compound  case  theory  remark  result
amorphous indium tin zinc oxide (In:Sn:Zn = 4:1:1 in atomic ratio) with interstitial hydrogen  electron chemical potential at the CBM, ½H2 as the reservoir  HSE06 (relaxed in HSE06)  a learned potential made the glass; not checked against measurements; some of its traps are shallow in r2SCAN, and may ionise in a larger cell  σ of the defect formation energy E^f over all sampled sites for q = -1 0.53 eV
amorphous In-Zn oxide (In:Zn = 2:1)  H atom (neighbours Zn at 1.78 Å (which has 3 O), In at 2.06 Å (6 O); nearest O at 2.56 and 2.60 Å) at an O vacancy with one H 2.7 Å away (charge -1; as H on metal; the missing O was bonded to 3 In and 1 Zn; the metals nearest to the vacant site are In at 1.5 Å, In at 2.1 Å, Zn at 2.2 Å, In at 2.4 Å and In at 3.7 Å)  LAK on r²SCAN geometries  such values missed their lab check, which had only other elements; a learned potential made the glass; it may ionize in a larger cell; metals trap two of the electrons, and in HSE06 such forms are almost never as stable as charge +1  NQCC C_Q for ²H 0.027 MHz; ηQ 0.56